Rb2NiSb2, thin film exposing the (100) face, film thickness ~7 Å, plane indexed on the ordered lattice, P replacing the outermost Sb atoms; DFT-LDA; electron affinity: 1.34 eV
V5RuGa2 [P-4m2], Nb dopant on a vanadium site (site 1 of 2), 1 out of 20; r2SCAN meta-GGA; unit-cell edge length a: 4.735 Å; c: 4.811 Å; mean distance between the dopant and its 14 nearest neighbours: 2.796 Å; change in average atomic volume: 1.382 %